Computed values

At the revPBE0 level, Ga3Al3P2Sb4 (P3m1) shows a calculated direct band gap of 0.801 eV.
According to HSEsol, SnGe₅ (#44) (+3% biaxial strain in the (010) plane) has an E(ε) − E(0) of 20.66 meV atom⁻¹ and a mean in-plane stress σ_∥ (positive = tensile) of 4.344 GPa.
According to PET-MAD-S 1.6 (machine-learned potential), Nb6SbAl (Pm-3) has a mean atomic volume of 18 Å³ per atom.
According to hybrid DFT (HSE06), BaSnAs (#11) has a mean atomic volume of 33 Å³ per atom.